Within scalar-relativistic ωB97M-V, the isolated neutral K–Pt diatomic system (ΔE = E_pair − ΣE_atom, lowest electronic state identified) (remark: not checked against measurements; lacks spin-orbit coupling, which matters here) is found to have an interaction energy at a separation of 1.6 Å of 7.932 eV, an interaction energy at a separation of 1.8 Å of 1.998 eV, an interaction energy at a separation of 2 Å of -0.307 eV and an interaction energy at a separation of 2.2 Å of -1.215 eV.
the isolated neutral Cd–Ir diatomic system (ΔE = E_pair − ΣE_atom, lowest electronic state identified) was studied in scalar-relativistic PBE0 (remark: not checked against measurements), where its interaction energy at a separation of 0.9 Å equals 449.3 eV and its interaction energy at a separation of 1 Å equals 281.4 eV.
Within scalar-relativistic MP2, the isolated neutral Rh–Ta diatomic system (ΔE = E_pair − ΣE_atom, lowest electronic state identified) (remark: not checked against measurements) is found to have an interaction energy at a separation of 0.4 Å of 7437.1 eV, an interaction energy at a separation of 0.45 Å of 5162.1 eV, an interaction energy at a separation of 0.5 Å of 3622.8 eV, an interaction energy at a separation of 0.6 Å of 1923.7 eV, an interaction energy at a separation of 0.7 Å of 1090.0 eV and an interaction energy at a separation of 0.9 Å of 366.0 eV.
the isolated neutral Rh–Pb diatomic system (ΔE = E_pair − ΣE_atom, lowest electronic state identified) was studied in scalar-relativistic Hartree-Fock (remark: not checked against measurements; lacks spin-orbit coupling, which matters here), where its interaction energy at a separation of 1.8 Å equals 11.10 eV, its interaction energy at a separation of 2 Å equals 4.484 eV, its interaction energy at a separation of 2.2 Å equals 1.643 eV and its interaction energy at a separation of 2.4 Å equals 0.402 eV.
an isolated pair of neutral Be and I atoms (lowest electronic state found, relative to the separate atoms) was studied in scalar-relativistic Hartree-Fock (remark: not checked against measurements), where its interaction energy at a separation of 1 Å equals 52.73 eV, its interaction energy at a separation of 1.1 Å equals 36.17 eV, its interaction energy at a separation of 1.2 Å equals 24.41 eV, its interaction energy at a separation of 1.3 Å equals 15.93 eV, its interaction energy at a separation of 1.4 Å equals 9.848 eV and its interaction energy at a separation of 1.5 Å equals 5.561 eV.
Within scalar-relativistic MP2, the isolated neutral K–In diatomic system (ΔE = E_pair − ΣE_atom, lowest electronic state identified) (remark: not checked against measurements) is found to have an interaction energy at a separation of 0.3 Å of 6462.1 eV, an interaction energy at a separation of 0.35 Å of 4360.6 eV, an interaction energy at a separation of 0.4 Å of 3061.3 eV, an interaction energy at a separation of 0.45 Å of 2223.5 eV, an interaction energy at a separation of 0.5 Å of 1659.3 eV and an interaction energy at a separation of 0.6 Å of 976.8 eV.
the isolated neutral Mg–Se diatomic system (ΔE = E_pair − ΣE_atom, lowest electronic state identified) was studied in scalar-relativistic PBE0 (remark: not checked against measurements), where its interaction energy at a separation of 1.8 Å equals 0.578 eV, its interaction energy at a separation of 2 Å equals -1.308 eV and its interaction energy at a separation of 2.2 Å equals -1.856 eV.
Within scalar-relativistic ωB97M-V, the isolated neutral Be–Cu diatomic system (ΔE = E_pair − ΣE_atom, lowest electronic state identified) (remark: not checked against measurements) is found to have an interaction energy at a separation of 1.4 Å of 2.416 eV, an interaction energy at a separation of 1.5 Å of 1.041 eV, an interaction energy at a separation of 1.6 Å of 0.112 eV and an interaction energy at a separation of 1.8 Å of -0.871 eV.
the isolated neutral Ca–Fe diatomic system (ΔE = E_pair − ΣE_atom, lowest electronic state identified) was studied in scalar-relativistic PBE0 (remark: not checked against measurements), where its interaction energy at a separation of 1.8 Å equals 1.711 eV, its interaction energy at a separation of 2 Å equals 1.046 eV and its interaction energy at a separation of 2.2 Å equals 0.208 eV.
Within scalar-relativistic r2SCAN, the isolated neutral Kr–Sb diatomic system (ΔE = E_pair − ΣE_atom, lowest electronic state identified) (remark: not checked against measurements) is found to have an interaction energy at a separation of 1.3 Å of 72.73 eV, an interaction energy at a separation of 1.4 Å of 50.76 eV, an interaction energy at a separation of 1.5 Å of 35.48 eV, an interaction energy at a separation of 1.6 Å of 24.82 eV, an interaction energy at a separation of 1.8 Å of 12.30 eV and an interaction energy at a separation of 2 Å of 6.332 eV.
the isolated neutral Mg–Mn diatomic system (ΔE = E_pair − ΣE_atom, lowest electronic state identified) was studied in scalar-relativistic CCSD(T) (remark: not checked against measurements; less sure, as one determinant describes the pair poorly), where its interaction energy at a separation of 1.8 Å equals 4.832 eV, its interaction energy at a separation of 2 Å equals 3.091 eV, its interaction energy at a separation of 2.2 Å equals 1.940 eV and its interaction energy at a separation of 2.4 Å equals 1.077 eV.
the isolated neutral Pd–Au diatomic system (ΔE = E_pair − ΣE_atom, lowest electronic state identified) was studied in scalar-relativistic CCSD(T) (remark: not checked against measurements), where its interaction energy at a separation of 1.6 Å equals 19.30 eV, its interaction energy at a separation of 1.8 Å equals 6.539 eV, its interaction energy at a separation of 2 Å equals 1.182 eV, its interaction energy at a separation of 2.2 Å equals -0.873 eV and its interaction energy at a separation of 2.4 Å equals -1.474 eV.
Within scalar-relativistic Hartree-Fock, an isolated pair of neutral Xe and Ba atoms (lowest electronic state found, relative to the separate atoms) (remark: not checked against measurements) is found to have an interaction energy at a separation of 2.4 Å of 5.722 eV, an interaction energy at a separation of 2.6 Å of 3.305 eV, an interaction energy at a separation of 2.8 Å of 1.955 eV, an interaction energy at a separation of 3 Å of 1.208 eV, an interaction energy at a separation of 3.25 Å of 0.720 eV and an interaction energy at a separation of 3.5 Å of 0.475 eV.
Within scalar-relativistic ωB97M-V, an isolated pair of neutral Ca and Lu atoms (lowest electronic state found, relative to the separate atoms) (remark: not checked against measurements) is found to have an interaction energy at a separation of 0.3 Å of 8147.6 eV, an interaction energy at a separation of 0.35 Å of 5424.8 eV, an interaction energy at a separation of 0.4 Å of 3727.1 eV, an interaction energy at a separation of 0.45 Å of 2598.9 eV, an interaction energy at a separation of 0.5 Å of 1850.4 eV and an interaction energy at a separation of 0.6 Å of 1009.2 eV.
the isolated neutral K–Fe diatomic system (ΔE = E_pair − ΣE_atom, lowest electronic state identified) was studied in scalar-relativistic MP2 (remark: not checked against measurements), where its interaction energy at a separation of 0.2 Å equals 9372.0 eV, its interaction energy at a separation of 0.25 Å equals 5849.2 eV, its interaction energy at a separation of 0.3 Å equals 3797.7 eV, its interaction energy at a separation of 0.35 Å equals 2543.3 eV, its interaction energy at a separation of 0.4 Å equals 1768.0 eV and its interaction energy at a separation of 0.45 Å equals 1276.5 eV.
Within scalar-relativistic ωB97M-V, the isolated neutral Mg–Hf diatomic system (ΔE = E_pair − ΣE_atom, lowest electronic state identified) (remark: not checked against measurements; lacks spin-orbit coupling, which matters here) is found to have an interaction energy at a separation of 0.9 Å of 159.7 eV, an interaction energy at a separation of 1 Å of 107.4 eV, an interaction energy at a separation of 1.1 Å of 72.06 eV, an interaction energy at a separation of 1.2 Å of 48.73 eV, an interaction energy at a separation of 1.3 Å of 33.50 eV and an interaction energy at a separation of 1.4 Å of 23.37 eV.
the isolated neutral S–Br diatomic system (ΔE = E_pair − ΣE_atom, lowest electronic state identified) was studied in scalar-relativistic Hartree-Fock (remark: not checked against measurements), where its interaction energy at a separation of 0.2 Å equals 10472.2 eV, its interaction energy at a separation of 0.25 Å equals 6445.3 eV, its interaction energy at a separation of 0.3 Å equals 4182.2 eV, its interaction energy at a separation of 0.35 Å equals 2859.9 eV, its interaction energy at a separation of 0.4 Å equals 2051.0 eV and its interaction energy at a separation of 0.45 Å equals 1521.8 eV.
Within scalar-relativistic ωB97M-V, the isolated neutral Si–Cs diatomic system (ΔE = E_pair − ΣE_atom, lowest electronic state identified) (remark: not checked against measurements) is found to have an interaction energy at a separation of 0.6 Å of 843.5 eV, an interaction energy at a separation of 0.7 Å of 514.7 eV, an interaction energy at a separation of 0.8 Å of 325.1 eV, an interaction energy at a separation of 0.9 Å of 216.7 eV, an interaction energy at a separation of 1 Å of 150.8 eV and an interaction energy at a separation of 1.1 Å of 106.9 eV.
the isolated neutral Ni–Pt diatomic system (ΔE = E_pair − ΣE_atom, lowest electronic state identified) was studied in scalar-relativistic PBE0 (remark: not checked against measurements; lacks spin-orbit coupling, which matters here), where its interaction energy at a separation of 1.6 Å equals 5.995 eV, its interaction energy at a separation of 1.8 Å equals -0.068 eV and its interaction energy at a separation of 2 Å equals -2.152 eV.
the isolated neutral Mo–Bi diatomic system (ΔE = E_pair − ΣE_atom, lowest electronic state identified) was studied in scalar-relativistic PBE0 (remark: not checked against measurements), where its interaction energy at a separation of 0.9 Å equals 474.1 eV, its interaction energy at a separation of 1 Å equals 302.8 eV and its interaction energy at a separation of 1.1 Å equals 199.3 eV.
the isolated neutral N–Kr diatomic system (ΔE = E_pair − ΣE_atom, lowest electronic state identified) was studied in scalar-relativistic Hartree-Fock (remark: not checked against measurements), where its interaction energy at a separation of 2.6 Å equals 0.478 eV, its interaction energy at a separation of 2.8 Å equals 0.251 eV, its interaction energy at a separation of 3 Å equals 0.130 eV and its interaction energy at a separation of 3.25 Å equals 0.056 eV.
Within scalar-relativistic Hartree-Fock, the isolated neutral S–Ir diatomic system (ΔE = E_pair − ΣE_atom, lowest electronic state identified) (remark: not checked against measurements; lacks spin-orbit coupling, which matters here) is found to have an interaction energy at a separation of 1 Å of 128.3 eV, an interaction energy at a separation of 1.1 Å of 79.27 eV, an interaction energy at a separation of 1.2 Å of 49.22 eV, an interaction energy at a separation of 1.3 Å of 30.18 eV, an interaction energy at a separation of 1.4 Å of 18.00 eV and an interaction energy at a separation of 1.5 Å of 10.31 eV.
Within scalar-relativistic ωB97M-V, an isolated pair of neutral Ne and Fe atoms (lowest electronic state found, relative to the separate atoms) (remark: not checked against measurements) is found to have an interaction energy at a separation of 1 Å of 44.36 eV, an interaction energy at a separation of 1.1 Å of 28.13 eV, an interaction energy at a separation of 1.2 Å of 17.80 eV, an interaction energy at a separation of 1.3 Å of 11.35 eV, an interaction energy at a separation of 1.4 Å of 7.155 eV and an interaction energy at a separation of 1.5 Å of 4.585 eV.
Within scalar-relativistic r2SCAN, the isolated neutral F–Pb diatomic system (ΔE = E_pair − ΣE_atom, lowest electronic state identified) (remark: not checked against measurements; lacks spin-orbit coupling, which matters here) is found to have an interaction energy at a separation of 0.9 Å of 143.1 eV, an interaction energy at a separation of 1 Å of 89.61 eV, an interaction energy at a separation of 1.1 Å of 55.68 eV, an interaction energy at a separation of 1.2 Å of 32.64 eV, an interaction energy at a separation of 1.3 Å of 17.93 eV and an interaction energy at a separation of 1.4 Å of 8.673 eV.
the isolated neutral Zn–Mo diatomic system (ΔE = E_pair − ΣE_atom, lowest electronic state identified) was studied in scalar-relativistic LDA (remark: not checked against measurements), where its interaction energy at a separation of 0.7 Å equals 576.4 eV, its interaction energy at a separation of 0.8 Å equals 336.3 eV, its interaction energy at a separation of 0.9 Å equals 206.3 eV, its interaction energy at a separation of 1 Å equals 130.4 eV, its interaction energy at a separation of 1.1 Å equals 83.54 eV and its interaction energy at a separation of 1.2 Å equals 53.76 eV.
Within scalar-relativistic CCSD(T), the isolated neutral Zr–I diatomic system (ΔE = E_pair − ΣE_atom, lowest electronic state identified) (remark: not checked against measurements; less sure, as one determinant describes the pair poorly) is found to have an interaction energy at a separation of 1.3 Å of 85.75 eV, an interaction energy at a separation of 2 Å of 2.553 eV, an interaction energy at a separation of 2.2 Å of -1.213 eV and an interaction energy at a separation of 2.4 Å of -2.819 eV.
an isolated pair of neutral Rb and Sr atoms (lowest electronic state found, relative to the separate atoms) was studied in scalar-relativistic Hartree-Fock (remark: not checked against measurements), where its interaction energy at a separation of 2.2 Å equals 6.409 eV, its interaction energy at a separation of 2.4 Å equals 4.232 eV, its interaction energy at a separation of 2.6 Å equals 2.909 eV, its interaction energy at a separation of 2.8 Å equals 2.094 eV, its interaction energy at a separation of 3 Å equals 1.552 eV and its interaction energy at a separation of 3.25 Å equals 1.097 eV.
the isolated neutral Ca–Sn diatomic system (ΔE = E_pair − ΣE_atom, lowest electronic state identified) was studied in scalar-relativistic MP2 (remark: not checked against measurements), where its interaction energy at a separation of 1.3 Å equals 52.45 eV, its interaction energy at a separation of 1.4 Å equals 36.05 eV, its interaction energy at a separation of 1.5 Å equals 24.89 eV, its interaction energy at a separation of 1.6 Å equals 17.32 eV, its interaction energy at a separation of 1.8 Å equals 8.633 eV and its interaction energy at a separation of 2 Å equals 4.501 eV.
the isolated neutral Cl–Ag diatomic system (ΔE = E_pair − ΣE_atom, lowest electronic state identified) was studied in scalar-relativistic PBE0 (remark: not checked against measurements), where its interaction energy at a separation of 2 Å equals -2.439 eV.
the isolated neutral Zn–Kr diatomic system (ΔE = E_pair − ΣE_atom, lowest electronic state identified) was studied in scalar-relativistic LDA (remark: not checked against measurements), where its interaction energy at a separation of 3.25 Å equals -0.036 eV and its interaction energy at a separation of 3.5 Å equals -0.051 eV.
Within scalar-relativistic Hartree-Fock, the isolated neutral H–As diatomic system (ΔE = E_pair − ΣE_atom, lowest electronic state identified) (remark: not checked against measurements) is found to have an interaction energy at a separation of 1.2 Å of -0.321 eV and an interaction energy at a separation of 1.3 Å of -1.273 eV.
the isolated neutral Sr–La diatomic system (ΔE = E_pair − ΣE_atom, lowest electronic state identified) was studied in scalar-relativistic PBE0 (remark: not checked against measurements), where its interaction energy at a separation of 1.4 Å equals 61.27 eV, its interaction energy at a separation of 1.5 Å equals 42.99 eV, its interaction energy at a separation of 1.6 Å equals 30.15 eV, its interaction energy at a separation of 1.8 Å equals 14.58 eV, its interaction energy at a separation of 2 Å equals 6.852 eV and its interaction energy at a separation of 2.2 Å equals 3.124 eV.